At the r2SCAN level, W2Mo3C5 (space group P-6m2) shows a phonon contribution to the basal-plane electrical resistivity at 300 K of 9.215 micro-ohm cm, a c-axis resistivity due to electron-phonon scattering at 300 K of 13.28 micro-ohm cm, an electron-phonon coupling constant λ of 0.171 and an electronic mean free path at T = 300 K of 22.48 nm. According to r2SCAN, Y2ZnAl (space group P4/mmm) has a phonon contribution to the basal-plane electrical resistivity at 300 K of 32.51 micro-ohm cm, a c-axis resistivity due to electron-phonon scattering at 300 K of 35.95 micro-ohm cm, an electron-phonon coupling constant λ of 0.320 and an electronic mean free path at T = 300 K of 6.511 nm. According to PBEsol, NbZrCO (space group P4/mmm) (in the unit cell of ZrNbCN) has a phonon contribution to the basal-plane electrical resistivity at 300 K of 21.98 micro-ohm cm, a c-axis resistivity due to electron-phonon scattering at 300 K of 41.58 micro-ohm cm, an electron-phonon coupling constant λ of 1.084 and an electronic mean free path at T = 300 K of 3.037 nm. At the r2SCAN level, Zn₃AuMg₂ (space group R3̄m) shows a phonon contribution to the basal-plane electrical resistivity at 300 K of 9.710 micro-ohm cm, a c-axis resistivity due to electron-phonon scattering at 300 K of 8.998 micro-ohm cm, an electron-phonon coupling constant λ of 0.352 and an electronic mean free path at T = 300 K of 15.15 nm. At the r2SCAN level, Ru₂YSrSi₂ (space group P4mm) (in the unit cell of LaYRu₂Si₂) shows a phonon contribution to the basal-plane electrical resistivity at 300 K of 77.37 micro-ohm cm, a c-axis resistivity due to electron-phonon scattering at 300 K of 70.79 micro-ohm cm, an electron-phonon coupling constant λ of 0.403 and an electronic mean free path at T = 300 K of 2.904 nm. According to PBEsol, AlB₂ (aluminium diboride) (space group P6/mmm) has a phonon contribution to the basal-plane electrical resistivity at 300 K of 3.833 micro-ohm cm, a c-axis resistivity due to electron-phonon scattering at 300 K of 3.315 micro-ohm cm, an electron-phonon coupling constant λ of 0.428 and an electronic mean free path at T = 300 K of 28.75 nm. According to r2SCAN, V₂Ta₂C₃ (space group R3m) (remark: doubtful) has a phonon contribution to the basal-plane electrical resistivity at 300 K of 110.2 micro-ohm cm, a c-axis resistivity due to electron-phonon scattering at 300 K of 182.2 micro-ohm cm, an electron-phonon coupling constant λ of 0.626 and an electronic mean free path at T = 300 K of 3.624 nm. According to PBEsol, Y₂SiSe (space group I4₁/amd) (remark: doubtful) has a phonon contribution to the basal-plane electrical resistivity at 300 K of 35.06 micro-ohm cm, a c-axis resistivity due to electron-phonon scattering at 300 K of 33.43 micro-ohm cm, an electron-phonon coupling constant λ of 0.147 and an electronic mean free path at T = 300 K of 15.27 nm. At the PBEsol level, fcc platinum (uniaxially strained by +3% along [111]) shows a phonon contribution to the basal-plane electrical resistivity at 300 K of 8.025 micro-ohm cm and an electronic mean free path at T = 300 K of 5.641 nm. As measured, unstrained Pt (face-centered cubic, Fm-3m) has a resistivity of 10.6 μΩ cm. At the r2SCAN level, ordered LaNiAs₀.₅P₀.₅ (space group P6̄m2) shows a phonon contribution to the basal-plane electrical resistivity at 300 K of 27.84 micro-ohm cm, a c-axis resistivity due to electron-phonon scattering at 300 K of 86.90 micro-ohm cm, an electron-phonon coupling constant λ of 0.209 and an electronic mean free path at T = 300 K of 8.464 nm. According to r2SCAN, Nb₅ZrN₆ (space group P6̄m2) has a phonon contribution to the basal-plane electrical resistivity at 300 K of 26.14 micro-ohm cm, a c-axis resistivity due to electron-phonon scattering at 300 K of 39.62 micro-ohm cm, an electron-phonon coupling constant λ of 0.231 and an electronic mean free path at T = 300 K of 10.85 nm. According to r2SCAN, RhB (space group P-6m2) has a phonon contribution to the basal-plane electrical resistivity at 300 K of 45.75 micro-ohm cm, a c-axis resistivity due to electron-phonon scattering at 300 K of 94.25 micro-ohm cm, an electron-phonon coupling constant λ of 0.566 and an electronic mean free path at T = 300 K of 4.452 nm. At the r2SCAN level, SnNiTe₂ (space group R3̄m) shows a phonon contribution to the basal-plane electrical resistivity at 300 K of 18.36 micro-ohm cm, a c-axis resistivity due to electron-phonon scattering at 300 K of 14.86 micro-ohm cm, an electron-phonon coupling constant λ of 0.581 and an electronic mean free path at T = 300 K of 5.878 nm. At the r2SCAN level, AlB2-type zirconium boride (remark: doubtful: two programs disagree under PBEsol) shows a phonon contribution to the basal-plane electrical resistivity at 300 K of 4.862 micro-ohm cm, a c-axis resistivity due to electron-phonon scattering at 300 K of 5.917 micro-ohm cm and an electron-phonon coupling constant λ of 0.126. Experiment gives ZrB2 (P6/mmm) a resistivity of 9.2 μΩ cm (AlB2 type, 293 K) and a resistivity of 9.2 μΩ cm (hexagonal). At the r2SCAN level, Al₃NiCu₂ (space group P4/mmm) shows a phonon contribution to the basal-plane electrical resistivity at 300 K of 6.762 micro-ohm cm, a c-axis resistivity due to electron-phonon scattering at 300 K of 7.519 micro-ohm cm, an electron-phonon coupling constant λ of 0.257 and an electronic mean free path at T = 300 K of 22.02 nm. According to r2SCAN, Hf3NbC4 (space group P4/mmm) has a phonon contribution to the basal-plane electrical resistivity at 300 K of 23.82 micro-ohm cm, a c-axis resistivity due to electron-phonon scattering at 300 K of 16.78 micro-ohm cm, an electron-phonon coupling constant λ of 0.518 and an electronic mean free path at T = 300 K of 8.282 nm.